Task: estimate the HSE06 hybrid DFT result for Mn on Ga's site next to interstitial Be in wurtzite GaN (space group P63mc) (charge +1, spin 5/2, about Cs symmetry, nucleus: Ga with 4 N at 1.91 to 2.00 Å and 1 Be at 2.61 Å, 3.49 Å from the atom with the most spin, mean of 2 alike) (remark: the isotropic part lacks core polarization).
Answer: ⁶⁹Ga principal hyperfine coupling constant (smallest in magnitude) 5.27 MHz, ⁶⁹Ga principal hyperfine coupling constant (second largest in magnitude) 5.70 MHz and largest-magnitude principal value of the ⁶⁹Ga hyperfine tensor 7.31 MHz